Computed values

Compound	Symmetry	Case	experiment	Functional	Remark	Result
In-Ga-Zn oxide (amorphous, 1:3:2 metal atomic ratio)	-	O atom (bonded to 1 In and 2 Ga at 1.82 to 2.14 Å) (the lower in coupling of 2 such), defect-free, quenched sample 4	-	r²SCAN with semicore states	such values missed their lab check; a learned potential made the glass; the sign means little, as η is near 1	¹⁷O quadrupole coupling constant (C_Q) 3.96 MHz
the reaction SiF* + H* → HF* + Si* on Si-terminated Mo3Si(110)	-	-	-	rev-vdW-DF2	-	r(F···Si) of the scissile bond in the transition structure 2.01 Å; d(F–H) at the transition state for the incipient bond 1.18 Å; absolute value of the transition-state imaginary frequency, frozen slab 1102 cm^-1; net atomic Bader charges summed over the adsorbate in the transition state -0.16 e; ZPE correction to the forward barrier -0.11 eV
dissociation step *CH3NH2 → *CH3 + *NH2 on the (110) facet of IrAl terminated by both Al and Ir	-	-	-	rev-vdW-DF2	-	r(C···N) of the scissile bond in the transition structure 2.31 Å; absolute value of the transition-state imaginary frequency, frozen slab 500 cm^-1; net atomic Bader charges summed over the adsorbate in the transition state -0.39 e; ZPE correction to the forward barrier -0.22 eV
freestanding ZnO thin film with (11-20) orientation and 10 cation layers derived from the wurtzite structure (P63mc)	-	with 1 HF taken up on each face per 29 Å² cell	-	one-shot HSE06 on r²SCAN+rVV10 orbitals and geometries	not checked against measurements; sensitive to the arrangement of H; the k-mesh can miss a band edge	electron affinity (EA) based on the bulk conduction band edge, averaged over the top and bottom surfaces 5.61 eV
oxygen interstitial defect in amorphous In-Ga-Zn oxide of metal composition In:Ga:Zn = 4:1:1	-	at a site where it rests at charge 0 as a peroxide ion, with O bonded to Zn at 2.01 Å, In at 2.21 Å, In at 2.65 Å, and O bonded to In at 2.20 Å, In at 2.26 Å, Fermi level at the conduction band minimum, against ½O2	-	r2SCAN meta-GGA	a learned potential made the glass; not checked against measurements, and a related check on crystals missed; a single hole may be bound too weakly; one site in one model; includes a lasting rearrangement of the glass	ΔE_f (charge -1) 0.21 eV
silver replacing one host atom in the outermost plane of the rhodium (110) surface	-	-	-	BEEF-vdW on rescaled rev-vdW-DF2 geometries	the same calculation in rev-vdW-DF2 missed its lab check on pure metals	energy to replace one rhodium atom with silver using the elemental solids as reservoirs -0.29 eV; solute segregation energy (zero at the corresponding site 5.2 Å deep, negative where this site is more stable) -1.37 eV
polar orthorhombic (space group No. 29) ZrO2 co-substituted with Gd (3.12% of cation sites) and Sc (3.12% of cation sites) plus compensating O-site vacancies (1.56% of O sites)	-	stress-free, one quasi-random Zr30GdScO63 cell, uniform polarization reversal with oxygen crossing the cation planes, through Pbcm	-	r2SCAN meta-GGA	the same calculation in r2SCAN+rVV10 missed its lab check; real films switch at far lower fields	intrinsic E_c from the steepest slope of the path (forward) 15.5 MV/cm; intrinsic switching field from the maximum slope of the energy path, backward 14.9 MV/cm
hole-induced peroxide defect (self-trapped holes, net charge +2) in amorphous In-Ga-Zn oxide of atomic ratio In:Ga:Zn = 2:1:1	-	charge +2, as a peroxide ion, with O bonded to Ga at 1.92 Å, In at 2.34 Å, and O bonded to Ga at 1.89 Å, Zn at 2.06 Å	-	r2SCAN meta-GGA	a learned potential made the glass; the holes would rather be in the valence band	length of the O-O bond 1.502 Å; highest harmonic vibrational frequency of the defect atoms (host fixed) 820 cm^-1; average Bader charge of those O atoms -0.72 e
B2 LuZn	Pm-3m	r2SCAN structure	-	LAK + Boltzmann transport with a constant relaxation time	the same calculation in r2SCAN missed its lab check on Hall coefficients for a constant mean free path; the mean Hall coefficient's sign depends on the scattering that is assumed	ordinary Hall coefficient for ω_cτ ≪ 1 at 295 K (R_H < 0 for electrons) 0.821 ×10⁻¹⁰ m³/C
Al	Fm-3m	(111) surface, unreconstructed	Al (Fm-3m): mean surface energy 1.08 J/m² (solid at melting point)	RPBE on rescaled PBEsol geometries	not checked against measurements	specific surface energy 0.75 J/m²
4H-SiC	-	As_Si-V_C associate, in its lowest form at each charge	-	r2SCAN meta-GGA	not checked against measurements	relaxation volume in charge state 0 1.6 Å3; dE_f/dε for biaxial strain in the (001) plane, tension positive, q = 0 3 meV/%; strain sensitivity of the defect formation energy under [100] uniaxial tensile stress, signed minimum over orientations (q = 0) -71 meV/%; highest slope of formation energy vs. tensile strain among defect orientations, uniaxial stress along [100], charge 0 146 meV/%
Au-for-N substitution in a suspended h-BN monolayer	-	-	-	r²SCAN+rVV10 with spin–orbit coupling	such values missed their lab check	(+/2+) level relative to the valence band maximum -1.47 eV; charge-state transition energy E(+2/+1) on the absolute vacuum scale -7.51 eV; (0/+) level relative to the valence band maximum 1.20 eV; charge-state transition energy E(+1/0) on the absolute vacuum scale -4.84 eV; (-/0) level relative to the valence band maximum 4.54 eV; charge-state transition energy E(0/-1) on the absolute vacuum scale -1.50 eV
ion-pair dissociation of gaseous ZrH into Zr⁺ and H⁻ by electron impact	-	-	-	CCSD(T)//ωB97X-D3(BJ)	not checked against measurements; a ground state's spin is unsure; an atom's spin-orbit lowering may be too small	minimum energy thermochemically required for the reaction at 0 K 8.26 eV
Cu	Fm-3m	free-standing 0.41 nm thick (111) film, 2 atomic layers	-	RPBE on rescaled r²SCAN geometries	not checked against measurements	energy ΔE above the bulk crystalline phase (T = 0 K) 0.394 eV per atom; excess energy normalized by the nominal surface area at 0 K 1.08 J/m²
Ti(C6H6)2 adsorbed on Si-terminated TiSi(210) (axes b < c < a)	-	-	-	r²SCAN+rVV10//rev-vdW-DF2	the same calculation in rev-vdW-DF2 missed its lab check	E_ads (negative if bound) -1.09 eV; E_form (ref. Ti(s), CH4(g), H2(g)) 13.22 eV
(0001)-oriented α-Al2O3 with its surface hydroxylated to 15.3 bridging OH per nm²	-	C atom (in C7H9Ru; bonded to 3 H and C) of the adsorbed product of the step O-H* + Ru(EtCp)2 → O-Ru(EtCp)* + EtCpH, coverage 0.73 per nm²	-	r²SCAN ΔSCF on r²SCAN+rVV10 geometries	its lab check passed, but had no case like this; the product may have lower forms	binding energy E_b of the carbon 1s level with respect to the vacuum level of the surface without adsorbates (calibrated to one measured line) 289.25 eV
the reaction Al(CH3)ClI* → AlClI* + CH3* on Al-terminated γ-TiAl(110)	-	-	-	r²SCAN+rVV10//rev-vdW-DF2	this method puts whole depositions too far uphill; the slab's lower magnetic state isn't used	ΔE_rxn (species adsorbed separately) 0.29 eV
aminated monoclinic HfO2(001), with 3.8 bridging NH2 and 3.8 bridging OH per nm²	-	reaction NH2* + BuSH → SBu* + NH3 (BuSH = butanethiol), 1.06 nm² cell	-	r²SCAN+rVV10	the slab has a lower form	d(Hf–S) of the new bond in the product 2.60 Å
protolytic elimination of HCl from ZrCl4 + N2H4 to form Zr(NH2NH)Cl3 in the gas phase	-	-	-	CCSD(T)//ωB97X-D3(BJ)	the same calculation in ωB97M-V missed its lab check on activation energies; the saddle lies below the separated products; its basis overbinds saddles with such heavy atoms, so the barrier is probably too low	activation enthalpy ΔH‡ at 298 K for the singlet pathway from isolated reactants 10.5 kJ/mol
Si	-	Re_Si center, charge 0, spin 1/2, about D2d symmetry, nucleus: Si with 4 Si at 2.35 to 2.37 Å, 3.86 Å from the atom with the most spin, mean of 4 alike	-	HSE06 hybrid DFT	a mean over unlike nuclei or directions; the isotropic part lacks core polarization	weakest principal silicon-29 hyperfine coupling -6.59 MHz; median-magnitude eigenvalue of A(²⁹Si) -6.62 MHz; silicon-29 hyperfine interaction along the principal axis of strongest coupling -9.84 MHz
Al3Ti	I4/mmm, #139	Al_i center, D022 structure	-	r2SCAN meta-GGA	not checked against measurements	saddle-point volume minus initial-state volume for a jump along c 4.8 Å3; effective attempt frequency from the Vineyard formula, c direction 5.2 THz; absolute value of the imaginary vibrational frequency at the transition state for the jump along the c axis 4.3 THz
reaction Si2* → 2 Si* on Si-terminated NiSi2(111)	-	-	-	r²SCAN+rVV10//rev-vdW-DF2	the same calculation in rev-vdW-DF2 missed its lab check; an adsorbate's atoms are at most weakly bonded to each other	activation energy from the adsorbed reactant 0.07 eV
heavily doped InAs (F-43m) with 3.7% substitution of In by Mg ([Mg] = 6.6×10²⁰ cm⁻³)	-	periodic array of neutral dopants, at the undoped r2SCAN+rVV10 lattice, no spin-orbit coupling	-	TASK on r²SCAN geometries	the same calculation in HSE06 missed its lab check	calculated ΔE_g (undoped host, same hole density, jellium background) 0.014 eV; optical gap widening in a charged cell of the undoped host with as many holes and a uniform negative background 0.416 eV; conductivity effective mass of the undoped host with an equal hole concentration in jellium 0.467 mₑ; unscreened plasma energy of the undoped host at the same hole concentration with a jellium background 1.39 eV
GaAs	-	Hf_Ga center, charge +1, no free-carrier scattering, 1e20 defects/cm³	-	PBEsol (partly with r²SCAN force constants) + T-matrix and Boltzmann transport	the same calculation in r2SCAN missed its lab check on dopants that give free carriers; the defect's scattering is probably a little low; from a small supercell, whose images affect the defect strongly	lattice thermal conductivity at room temperature with defect scattering from force-constant changes only 21.3 W/(m·K)
gas-phase dissociative ionization e⁻ + ZnH(NMe2) → Zn(NMe2) + H⁺ + 2 e⁻	-	-	-	r²SCAN-D4//ωB97X-D3(BJ)	not checked against measurements	minimum energy thermochemically required for the reaction at 0 K 17.01 eV
monoclinic ZrO2	P21/c	Ta on Zr's site, in its lowest form at each charge	-	r2SCAN meta-GGA	not checked against measurements	relaxation volume in charge state 0 -2.4 Å3
amorphous SiO2 surface bearing 4.1 OH groups per nm²	-	reaction O-H* + MoO2Cl2 → O-MoO2Cl* + HCl at a full inhibitor layer of butylphosphonic acid (bound by BuPO3H2 + OH* → PC4H10O3* + H2O; 3.4 per nm²), less one molecule per cell,, 1.45 nm² cell	-	r²SCAN+rVV10	an unconfirmed saddle; one patch of a glass that a learned potential made; the slab has a lower form	length of the reacting H–Cl bond in the transition-state structure 1.42 Å; length of the reacting Mo–O bond in the transition-state structure 2.11 Å; length of the reacting O–H bond in the transition-state structure 1.41 Å; length of the reacting Mo–Cl bond in the transition-state structure 2.90 Å
WSi2	I4/mmm, #139	Na_W center	-	optB86b-vdW on r²SCAN geometries	not checked against measurements; may not be converged with the cell's size	defect formation energy of dissolved Na, chemical potentials fixed by bulk Na and bulk W 3.91 eV
gas-phase oxidative addition CuCp + Si2H6 → Cu(SiH3)2Cp	-	-	-	CCSD(T)//ωB97X-D3(BJ)	the same calculation in ωB97M-V missed its lab check on transition metals' reaction enthalpies; the bond is only partly broken in the product	Δ_rH(298 K) -134.1 kJ/mol
V_O in a-Ga-Zn-O (Ga:Zn = 1:1)	-	-	-	HSE06 (relaxed in HSE06)	a learned potential made the glass; not checked against measurements	σ over sites of the lowest single-hop barrier for vacancy migration, charge +2 0.38 eV
CuAu-ordered GaAlAs2	-	Cr_Ga center, an ordered alloy	-	HSE06 hybrid DFT	less sure for a partly filled d or f shell; a charge may not be stable; this method missed its lab check	(2-/-) level relative to the valence band maximum 1.79 eV; (2-/-) level's depth below the conduction band minimum 0.06 eV
beta-Si3N4	-	N_i center, charge -1, C1 symmetry, atom: the defect's N, with 1 N and 2 Si as neighbours	-	r2SCAN meta-GGA	the structure may be metastable in r2SCAN; the defect has a further local mode, which wasn't calculated	highest local vibrational mode (LVM) frequency with only this atom allowed to move 856 cm^-1; middle principal Einstein frequency of the atom with the rest of the lattice held fixed 656 cm^-1; single-atom vibrational frequency in the softest direction with all other atoms frozen 489 cm^-1